First-principles data

HSE12s+SOC gives ScZn₃InO₆ (space group R3m) a calculated energy gap of 3.43 eV.

PBEsol+DMFT predicts that Sc₂MnRu₂Sn (space group C2/m) has a calculated energy gap of 0.00 eV.

GGA-PBEsol predicts that Cd₃SnS₃Se (space group R3m) has a calculated energy gap of 0.00 eV.

DD-RSH-CAM+SOC gives Sr₆Sb₂AsBr₃ (space group C2/m) a calculated energy gap of 2.03 eV.

DD-RSH-CAM predicts that monoclinic ZnWO₄ (+1% uniaxial deformation along [010]) has a calculated energy gap of 5.69 eV.

HSE predicts that Ga₂BN₂P (space group Imm2) (+2% uniaxial deformation along [001]) has a calculated energy gap of 2.05 eV.

r²SCAN gives ScZr₃N₄ (space group Cmmm) a calculated energy gap of 0.00 eV.

HSE predicts that Al₂CO (space group R3̄m) (under biaxial strain of +2.25% in the (101̄0) plane) has a calculated energy gap of 1.44 eV.

r²SCAN gives marcasite-type RuN₂ (+3% uniaxial deformation along [001]) a calculated energy gap of 0.00 eV.

DD-r2SCANH gives Mg₂CdZnSe₄ (space group Cm) (under biaxial strain of -1.6% in the (001) plane) a calculated energy gap of 3.24 eV.

DD-RSH-CAM predicts that GaSeBr (space group P2₁/m) (in the GaSeCl lattice) has a calculated energy gap of 3.37 eV.

HSE gives Sr₃NbSn₂O₉ (space group P3̄m1) (remark: doubtful: a missing or small moment may come from starting with too little spin, or none) a calculated energy gap of 0.00 eV.

HSE predicts that InGaPAs (space group P3m1) (under biaxial strain of +0.8% in the (101̄0) plane) has a calculated energy gap of 0.70 eV.

HSE12s predicts that Cd₃AsClI₂ (space group Pm) has a calculated energy gap of 1.60 eV.

DD-RSH-CAM predicts that BiInO₃ (space group Pmc2₁) has a calculated energy gap of 4.09 eV.

r2SCAN+D3(BJ) predicts that HfZrPtS₆ (space group P3m1) (under biaxial strain of +1.5% in the (0001) plane) has a calculated energy gap of 0.90 eV.